Computed values

With our DFT code (r2SCAN), we obtain for Zn-doped CuGaO2 (10^18.5 cm⁻³) grown at 1100 °C with an anion share of 1 and a Cu share of 1 (remark: in holes, at the solubility limit) a log10 of the doping limit in cm⁻³ of 20.39.

Calculations on GaP–GaAs alloy (40% GaAs) doped with Be to 10^19.24 cm⁻³, grown at 1000 °C, anion share 0.8 and a hydrogen partial pressure of 10^−2 bar, with a post-growth anneal at 500 °C with our DFT code (r2SCAN) (remark: in holes, at the solubility limit) yield a log10 of the doping limit in cm⁻³ of 20.09.

Calculations on WSe2:Nb (N_Nb = 10^20.6 cm⁻³, T_growth = 1100 °C, anion share = 0.65) with VASP (PBEsol with hybrid band edges) (remark: in holes, at the solubility limit) yield a log10 of the doping limit in cm⁻³ of 20.86.

With our DFT code (r2SCAN), we obtain for MoSe2, doped with 10^17.5 cm⁻³ As, grown at 1025 °C with anion share 0.35 (remark: in holes, at the solubility limit) a log10 of the doping limit in cm⁻³ of 19.77.

Calculations on a 4H-SiC sample with 10^20.4 aluminum impurity atoms per cubic centimeter, grown at an anion share of 0.8 and a temperature of 2100 °C with VASP (PBEsol) (remark: in holes, at the solubility limit) yield a log10 of the doping limit in cm⁻³ of 20.59.

Calculations on InSe with 20% GaSe, doped with 10^17.6 cm⁻³ Cd, grown at 650 °C with anion share 0.72 with VASP (PBEsol with hybrid band edges) (remark: in holes, at the solubility limit) yield a log10 of the doping limit in cm⁻³ of 15.90.

With VASP (PBEsol with hybrid band edges), we obtain for BAs:Be (N_Be = 10^18.8 cm⁻³, T_growth = 865 °C, anion share = 0.5) (remark: in holes, at the solubility limit) a log10 of the doping limit in cm⁻³ of 19.13.

Calculations on 3C-SiC grown at T = 2200 °C with anion share 1 and doped with Ga to a concentration of 10^19 cm^-3 with our DFT code (r2SCAN) (remark: in holes, at the solubility limit) yield a log10 of the doping limit in cm⁻³ of 20.05.

With VASP (PBEsol), we obtain for WS2 grown in a hydrogen ambient (10^0 bar, 1100 °C, anion share 0.75) with Nb at a doping level of 10^20.7 cm⁻³ (remark: hydrogen from H2 or its compound with the anion, whichever gives it the lower chemical potential; in holes, at the solubility limit) a log10 of the doping limit in cm⁻³ of 20.90.

With VASP (PBEsol), we obtain for InAs with 47% GaAs, doped with 10^16.1 cm⁻³ Zn, grown at 750 °C with anion share 0.75 and 10^−1 bar of hydrogen, annealed at 400 °C (remark: in holes, at the solubility limit) a log10 of the doping limit in cm⁻³ of 20.64.

With VASP (PBEsol with hybrid band edges), we obtain for CdTe–ZnTe alloy (50% ZnTe) doped with P to 10^17.25 cm⁻³, grown at 1000 °C, anion share 0.75 and a hydrogen partial pressure of 10^0 bar, with a post-growth anneal at 400 °C (remark: in holes, at the solubility limit) a log10 of the doping limit in cm⁻³ of 18.40.

With VASP (PBEsol with hybrid band edges), we obtain for MoSe2:Nb (N_Nb = 10^20.7 cm⁻³, T_growth = 700 °C, anion share = 0.6) (remark: in holes, at the solubility limit) a log10 of the doping limit in cm⁻³ of 19.90.

Calculations on Si, doped with 10^19 cm⁻³ Al, grown at 1000 °C with VASP (PBEsol with hybrid band edges) (remark: in holes, at the solubility limit) yield a log10 of the doping limit in cm⁻³ of 19.16.

With VASP (PBEsol with hybrid band edges), we obtain for MoS2:Ta (N_Ta = 10^19 cm⁻³, T_growth = 700 °C, anion share = 0.1) (remark: in holes, at the solubility limit) a log10 of the doping limit in cm⁻³ of 19.74.

Calculations on GaSb–AlSb alloy (40% AlSb) doped with Zn to 10^19.33 cm⁻³, grown at 700 °C, anion share 0.6 and a hydrogen partial pressure of 10^−3 bar, with a post-growth anneal at 350 °C with VASP (PBEsol with hybrid band edges) (remark: in holes, at the solubility limit) yield a log10 of the doping limit in cm⁻³ of 20.13.

Calculations on SnSe:Na (N_Na = 10^20 cm⁻³, T_growth = 700 °C, anion share = 1) with our DFT code (r2SCAN) (remark: in holes, at the solubility limit) yield a log10 of the doping limit in cm⁻³ of 20.68.

With HSE (33% exact exchange) defect energies in mass action, we obtain for InP, doped with 10^16.3 cm⁻³ Mg, grown at 750 °C with anion share 1 (remark: in holes, at the solubility limit) a log10 of the doping limit in cm⁻³ of 16.41.

Calculations on ZnTe, doped with 10^20.3 cm⁻³ Li, grown at 1000 °C with anion share 1 with our DFT code (r2SCAN) (remark: in holes, at the solubility limit) yield a log10 of the doping limit in cm⁻³ of 20.51.

Calculations on Ge grown at 900 °C and doped with Ga to 10^20.44 cm⁻³ with VASP (PBEsol) (remark: in holes, at the solubility limit) yield a log10 of the doping limit in cm⁻³ of 20.96.

Calculations on Si grown at 1200 °C and doped with Ga to 10^20.36 cm⁻³ with VASP (PBEsol with hybrid band edges) (remark: in holes, at the solubility limit) yield a log10 of the doping limit in cm⁻³ of 20.04.

Calculations on P-doped (10^17.87 cm⁻³) ZnTe alloyed with 11% ZnSe and grown at 1000 °C with an anion share of 0.27 with VASP (PBEsol) (remark: in holes, at the solubility limit) yield a log10 of the doping limit in cm⁻³ of 20.22.

With HSE (33% exact exchange) defect energies in mass action, we obtain for ZnTe:As (N_As = 10^19.9 cm⁻³, T_growth = 1000 °C, anion share = 0.2) (remark: in holes, at the solubility limit) a log10 of the doping limit in cm⁻³ of 19.75.

Calculations on WS2 with 5% MoS2, doped with 10^20.6 cm⁻³ Nb, grown at 900 °C with anion share 0.87 with VASP (PBEsol with hybrid band edges) (remark: in holes, at the solubility limit) yield a log10 of the doping limit in cm⁻³ of 19.99.

With HSE (33% exact exchange) defect energies in mass action, we obtain for SnS doped to 10^18 cm⁻³ with sodium, grown at 685 °C in 10^−2.5 bar of hydrogen with the anion chemical potential a fraction 1 of the way from the anion-poor to the anion-rich limit, and subsequently annealed at 275 °C (remark: hydrogen from H2 or its compound with the anion, whichever gives it the lower chemical potential; in holes, at the solubility limit) a log10 of the doping limit in cm⁻³ of 20.20.

With VASP (PBEsol with hybrid band edges), we obtain for GaSb doped to 10^18.6 cm⁻³ with zinc, grown at 675 °C in 10^−3 bar of hydrogen with the anion chemical potential a fraction 0.85 of the way from the anion-poor to the anion-rich limit, and subsequently annealed at 400 °C (remark: in holes, at the solubility limit) a log10 of the doping limit in cm⁻³ of 20.42.

With our DFT code (r2SCAN), we obtain for GaAs with 25% AlAs, doped with 10^18.35 cm⁻³ Be, grown at 400 °C with anion share 1 and 10^−1 bar of hydrogen, annealed at 400 °C (remark: in holes, at the solubility limit) a log10 of the doping limit in cm⁻³ of 18.55.

Calculations on diamond (C), doped with 10^19 cm⁻³ B, grown at 1700 °C with VASP (PBEsol with hybrid band edges) (remark: in holes, at the solubility limit) yield a log10 of the doping limit in cm⁻³ of 17.76.

Calculations on SnO:Na (N_Na = 10^15.4 cm⁻³, T_growth = 450 °C, anion share = 0.2) with VASP (PBEsol with hybrid band edges) (remark: in holes, at the solubility limit) yield a log10 of the doping limit in cm⁻³ of 18.39.

With HSE (25% exact exchange in Si, 33% in Ge) defect energies with mass action, we obtain for Si grown at 1200 °C and doped with B to 10^18.5 cm⁻³ (remark: in holes, at the solubility limit) a log10 of the doping limit in cm⁻³ of 19.68.

Calculations on aluminum-doped 4H-SiC with a doping concentration of 10^19.95 cm⁻³, grown at 1600 °C, an anion share of 1 and a hydrogen pressure of 10^−1 bar with VASP (PBEsol) (remark: hydrogen from H2 or its compound with the anion, whichever gives it the lower chemical potential; in holes, at the solubility limit) yield a log10 of the doping limit in cm⁻³ of 19.63.

Calculations on SnO grown in a hydrogen ambient (10^0 bar, 300 °C, anion share 1) with Tl at a doping level of 10^18.75 cm⁻³ with VASP (PBEsol) (remark: hydrogen from H2 or its compound with the anion, whichever gives it the lower chemical potential; in holes, at the solubility limit) yield a log10 of the doping limit in cm⁻³ of 19.38.

Calculations on P-doped CuGaSe2 (10^19 cm⁻³) grown at 850 °C with an anion share of 1 and a Cu share of 1 with VASP (PBEsol with hybrid band edges) (remark: in holes, at the solubility limit) yield a log10 of the doping limit in cm⁻³ of 11.76.